Q: What does HSE06 + spin-orbit coupling give for n-type carriers in delafossite CuScO2 (#166)?
A: The 600 K Seebeck coefficient when doped to 1e+18 carriers per cubic centimeter is -670 μV/K, the 600 K Seebeck coefficient when doped to 1e+19 carriers per cubic centimeter is -472 μV/K, the 600 K Seebeck coefficient when doped to 1e+20 carriers per cubic centimeter is -279 μV/K and the 600 K Seebeck coefficient when doped to 1e+21 carriers per cubic centimeter is -118 μV/K.

Q: What does r²SCAN + spin-orbit coupling give for n-type carriers in rhombohedral Ge2O3 (#148)?
A: The 600 K Seebeck coefficient when doped to 1e+18 carriers per cubic centimeter is -745 μV/K, the 600 K Seebeck coefficient when doped to 1e+19 carriers per cubic centimeter is -547 μV/K, the 600 K Seebeck coefficient when doped to 1e+20 carriers per cubic centimeter is -348 μV/K and the 600 K Seebeck coefficient when doped to 1e+21 carriers per cubic centimeter is -152 μV/K.